First-principles data

r2SCAN+rVV10 predicts that an isolated sheet of carbon (R3̄m, rhombohedral) (1 monolayer) has a cleaving energy of 0.32 J m-2.
r2SCAN meta-GGA predicts that the (010) surface of CoVSi (Pnma, orthorhombic) (5.3 Å thick film) has a density of states within about 0.2 eV of the Fermi energy of 1.288 states/eV per atom.
MACE-MPA-0+D3(BJ) (machine-learned potential) predicts that W₄S₅Se₃ (Cm, monoclinic) has a V/N of 18.5 Å^3/atom.
GGA-PBE gives a neutral Te-on-Cd antisite (site 3 of 8) in Cd8S4Se3Te (Pm) (32-atom cell, from the pure elements) an E_form of 2.78 eV.
GGA-PBE predicts that Hᵢ× in AlInO₃ (R3c, rhombohedral) (40-atom supercell, elemental reference states) has an E_form of 1.91 eV.
In the lab, the (110) surface of InSb (F-43m) shows an electron affinity of 4.59 eV (single crystal, (110) face, photoelectric threshold minus gap). HSE06 hybrid DFT gives the (110) surface of indium antimonide (6.9 Å thick film) a conduction band minimum below the vacuum level of 4.30 eV.
MACE-MPA-0 (machine-learned potential) gives Ge₂Sc₃BiSe₄Te₄ (Pmm2, orthorhombic) (remark: doubtful: the cell and its end members may not have kept one structure) an excess enthalpy over a mechanical mixture of Pmm2 GeSc₂Se₂Te₂ and Pmm2 GeBi₂Se₂Te₂ of -3.175 meV per atom.
r2SCAN meta-GGA predicts that an isolated sheet of 1T-Sc₂CCl₂ (3 layers thick) has a VBM depth below vacuum of 6.13 eV.